Simulation summary

At the TM level, GeNbNi [F-43m] shows a heat of formation of -0.33 eV atom⁻¹.